Simulation summary

## V2NbCN2 (Amm2)
r2SCAN results
formation energy per atom: -0.85 eV/atom

## rhombohedral AlGaInO6Sc (R3), superlattice, 2/2 stacking
SevenNet-0 (machine-learned potential) results
formation energy per atom: -2.47 eV/atom

## Al3P2As (Cm)
PBEsol+D3(BJ) results
remark: doubtful: it includes the strain energy of another functional's geometry
formation energy per atom: -0.45 eV/atom

## monoclinic GeIrNi2PtSi3 (Pm), superlattice, 1/1 stacking
PBEsol results
formation energy per atom: -0.61 eV/atom

## monoclinic CuInNiSb (Pm), superlattice, 1/1 stacking
PBEsol results
formation energy per atom: 0.01 eV/atom

## hexagonal N3NbTa2 (P-6)
SevenNet-0 (machine-learned potential) results
formation energy per atom: -0.95 eV/atom

## orthorhombic CoIrSi2 (Pmc2_1)
MACE-MPA-0 (machine-learned potential) results
formation energy per atom: -0.61 eV/atom

## hexagonal BaLaSi4 (P6/mmm)
PET-OMAD-S (machine-learned potential) results
formation energy per atom: -0.51 eV/atom